At the r2SCAN+SOC level, orthorhombic Pd8AgZn2(010) surface (space group Immm, #71) (10.3 Å thick film) shows a specific surface energy of 1.59 J m-2.

According to LAK, a neutral vacant W site in cubic HfWZn4 (space group F-43m, #216) (vs. pure elements, 24 atoms/cell) (remark: doubtful: it includes the strain energy of another functional's geometry) has a ΔEf of 1.18 eV.